V6NiGe (Pm-3); DFT (r2SCAN); unscreened Drude plasma energy 3.24 eV; lowest plasmon frequency 19.90 eV; −ε′/ε″ (633 nm) 0.35; solar absorptance αs (opaque) 33 %; daylight transmittance of a 10 nm film 15 %; mean interband ε″ (800–2500 nm) 64
Ba3Pt8Sn (R3m); DFT (r2SCAN); unscreened Drude plasma energy 3.08 eV; smallest principal Drude plasma energy ħω_p 2.63 eV; lowest plasmon frequency 11.86 eV; solar absorptance αs (opaque) 47 %; daylight transmittance of a 10 nm film 21 %; width of the hyperbolic region 0.00 eV
Cu5Au4 (P-1); DFT (r2SCAN); unscreened Drude plasma energy 7.76 eV; smallest principal Drude plasma energy ħω_p 7.42 eV; −ε′/ε″ (633 nm) 1.1; solar absorptance αs (opaque) 22 %; daylight transmittance of a 10 nm film 40 %; width of the hyperbolic region 0.00 eV
Co2Ni2Ir (C2/m); DFT (r2SCAN); unscreened Drude plasma energy 5.12 eV; smallest principal Drude plasma energy ħω_p 4.93 eV; −ε′/ε″ (633 nm) 0.35; solar absorptance αs (opaque) 30 %; daylight transmittance of a 10 nm film 16 %; width of the hyperbolic region 0.00 eV
Sc6SiS5 (C2/m); DFT (r2SCAN); unscreened Drude plasma energy 4.63 eV; smallest principal Drude plasma energy ħω_p 4.37 eV; lowest plasmon frequency 19.11 eV; solar absorptance αs (opaque) 47 %; daylight transmittance of a 10 nm film 56 %; width of the hyperbolic region 0.00 eV
MgAu5Te (P4/mmm); DFT (r2SCAN); unscreened Drude plasma energy 6.50 eV; smallest principal Drude plasma energy ħω_p 6.17 eV; −ε′/ε″ (633 nm) 0.67; solar absorptance αs (opaque) 28 %; daylight transmittance of a 10 nm film 29 %; width of the hyperbolic region 0.00 eV
MoPd4Pt5 (P4/mmm); DFT (r2SCAN); unscreened Drude plasma energy 6.01 eV; smallest principal Drude plasma energy ħω_p 3.74 eV; −ε′/ε″ (633 nm) 0.89; solar absorptance αs (opaque) 22 %; daylight transmittance of a 10 nm film 17 %; width of the hyperbolic region 0.00 eV
TiPdIn2 (P4/mmm); DFT (r2SCAN); unscreened Drude plasma energy 3.79 eV; smallest principal Drude plasma energy ħω_p 3.55 eV; lowest plasmon frequency 13.83 eV; solar absorptance αs (opaque) 46 %; daylight transmittance of a 10 nm film 31 %; width of the hyperbolic region 0.00 eV
BaCu3S3 (Pm-3n); DFT (r2SCAN); unscreened Drude plasma energy 2.69 eV; lowest plasmon frequency 1.40 eV; width of the transparent region above the plasmon frequency 0.00 eV; solar absorptance αs (opaque) 70 %; daylight transmittance of a 10 nm film 88 %; mean interband ε″ (800–2500 nm) 8.0
VAl13 (C2/m); DFT (r2SCAN); unscreened Drude plasma energy 4.44 eV; smallest principal Drude plasma energy ħω_p 3.57 eV; lowest plasmon frequency 16.35 eV; −ε′/ε″ (633 nm) 0.56; solar absorptance αs (opaque) 23 %; daylight transmittance of a 10 nm film 8 %
Ca2PtAl3 (R-3m); DFT (r2SCAN); unscreened Drude plasma energy 5.12 eV; smallest principal Drude plasma energy ħω_p 4.99 eV; lowest plasmon frequency 13.94 eV; −ε′/ε″ (633 nm) 0.74; solar absorptance αs (opaque) 33 %; daylight transmittance of a 10 nm film 33 %
Ni4As (I4/m); DFT (r2SCAN); unscreened Drude plasma energy 4.78 eV; smallest principal Drude plasma energy ħω_p 4.68 eV; lowest plasmon frequency 18.60 eV; −ε′/ε″ (633 nm) 0.40; solar absorptance αs (opaque) 37 %; daylight transmittance of a 10 nm film 30 %